Calculated properties

[optB88-vdW//rev-vdW-DF2] the reaction CHCHCCCH* → CHCHC* + CHC* on Co/Si-terminated CoSi(100) (remark: the same calculation in rev-vdW-DF2 missed its lab check): ETS − EIS, with the adsorbed reactant as initial state = 1.11 eV
[r2SCAN+rVV10//rev-vdW-DF2] the reaction CH3Cl* → CH3* + Cl* on Si-terminated TaSi2(10-12) (remark: the same calculation in rev-vdW-DF2 missed its lab check; a structure isn't fully relaxed): ETS − EIS, with the adsorbed reactant as initial state = 0.66 eV, TS energy vs. gas-phase reactant = 0.25 eV
[RPBE//rev-vdW-DF2] reaction AlCpCl* → Al(Cp)* + Cl* on Al-terminated θ-CuAl2(001): ETS − EIS, with the adsorbed reactant as initial state = 0.92 eV
[rev-vdW-DF2] reaction Ni(EtCp)* → Ni(cyclo[C(CHCH3)CHCHCHCH])* + H* on Ni(111) (remark: this method missed its lab check): ETS − EIS, with the adsorbed reactant as initial state = 0.76 eV
[optB88-vdW//rev-vdW-DF2] decomposition of surface-bound CH3CH2CH2CH2 to surface-bound CH3CH2CH2CH and hydrogen adatom on Ru(10-15) (remark: the same calculation in rev-vdW-DF2 missed its lab check): ETS − EIS, with the adsorbed reactant as initial state = 0.50 eV
[r2SCAN+rVV10//rev-vdW-DF2] reaction Al(Me-amd)(CH3)2* → Al(Me-amd)(CH3)* + CH3* on Rh(111), Me-amd: N,N'-dimethylacetamidinate (remark: the same calculation in rev-vdW-DF2 missed its lab check; the slab's lower magnetic state isn't used): ETS − EIS, with the adsorbed reactant as initial state = 0.30 eV, TS energy vs. gas-phase reactant = -2.72 eV
[rev-vdW-DF2] reaction Mo((CH3)3CN)2(N(CH3)2)* → Mo((CH3)3CN)(N(CH3)2)* + (CH3)3CN* on Mo(321) (remark: this method missed its lab check): ETS − EIS, with the adsorbed reactant as initial state = 0.44 eV
[RPBE//rev-vdW-DF2] bond scission of adsorbed SiClN(CH3)2 that gives N(CH3)2* and SiCl* on the Si-terminated (111) surface of NiSi2: ETS − EIS, with the adsorbed reactant as initial state = 0.26 eV
[r2SCAN+rVV10//rev-vdW-DF2] the reaction CHNC(CH3)NC* → CH3CNCH* + CN* on Ir(111) (remark: the same calculation in rev-vdW-DF2 missed its lab check): ETS − EIS, with the adsorbed reactant as initial state = 1.68 eV
[r2SCAN+rVV10//rev-vdW-DF2] SiHBr2(ads) → SiBr2(ads) + H(ads) on Si-terminated NbSi2(10-12) (remark: the same calculation in rev-vdW-DF2 missed its lab check): ETS − EIS, with the adsorbed reactant as initial state = 0.20 eV
[rev-vdW-DF2] reaction Ti(N(CH3)2)* → Ti* + N(CH3)2* on Si-terminated TiSi(210) (axes b < c < a) (remark: this method missed its lab check): ETS − EIS, with the adsorbed reactant as initial state = 1.15 eV
[rev-vdW-DF2] CH3C(O)CHC(CH2)O* → CH3CCHC(CH2)O* + O* on Ni/Si-terminated NiSi(111) (remark: this method missed its lab check; the barrier may be far too high, as the path may not begin at the reactant's lowest pose): ETS − EIS, with the adsorbed reactant as initial state = 0.74 eV